Computed values

Crystal	Symmetry	System	Method	Remark	Result
titanium zirconium carbide TiZrC	R-3m	-	HSE06	-	volume 15.0 Å³/atom
CsNaHgF6	P3m1	-	HSE06	-	theoretical band gap 0.00 eV
VPd3 intermetallic	Pm-3m	+0.75% [111] uniaxial strain	PET-OMat-S (machine-learned potential)	not the ground state	lowest optical phonon at the zone centre (negative if imaginary) 129.5 cm⁻¹
titanium tantalum vanadium nitride TiTa3V2N6	R32	lattice parameters set to TiTa3Nb2N6 values	r2SCAN+SOC	-	theoretical band gap 0.00 eV
lanthanum molybdenum oxide La6MoO12	R-3	-	PBEsol	-	bulk modulus 132 GPa
perovskite F3KZn	Pm-3m	(001) plane strained biaxially by +3%, remaining dimensions unchanged	GW (G₀W₀@r2SCAN)	-	theoretical smallest direct gap 9.063 eV
sodium lanthanum vanadium oxide NaLaVO4	P4/nmm	-1.5% [001] uniaxial strain	SevenNet-0 (machine-learned potential)	not the ground state	lowest optical phonon at the zone centre (negative if imaginary) 60.04 cm⁻¹
calcium cadmium zinc telluride CaCd2ZnTe4	R3m	-	SG4	doubtful	mean electronic relative permittivity 7.798; long-wavelength refractive index (mean over directions) 2.792
zinc hafnium oxide Zn6HfO8	Fm-3m	-	WC	-	electron effective mass 0.21 m_e
ZrRhNiGa	F-43m	-	PBEsol	-	bulk modulus 183 GPa
N2Si	Pa-3	-	LDA	without LO-TO splitting	highest zone-center phonon 1053 cm-1
AsPRh3	I212121	under biaxial strain of +0.8% in the (100) plane	PBEsol	-	lowest optical phonon at the zone centre (negative if imaginary) -67.58 cm⁻¹